transition-state theory on ωB97M-V//r²SCAN+rVV10 run on amorphous HfO2 with 6.7 OH per nm², reaction C5H10F3OSi* + H* → C5H11F3OSi at a full inhibitor layer of (dimethylamino)dimethyl(3,3,3-trifluoropropyl)silane (bound by SiMe2(C2H4CF3)(NMe2) + H* → SiC5H10F3* + C2H7N; 1.7 per nm²), 1.19 nm² cell (remark: r2SCAN+rVV10 missed its lab check on layers' densities and losses; one patch of a glass that a learned potential made) finished: log10 of the net rate per site in s⁻¹, ignoring competing reactions (150 °C) = -10.1, log10 of the net rate per site in s⁻¹, ignoring competing reactions (250 °C) = -4.4, log10 of the net rate per site in s⁻¹, ignoring competing reactions (350 °C) = -0.6, log10 of the net rate per site in s⁻¹, ignoring competing reactions (450 °C) = 2.1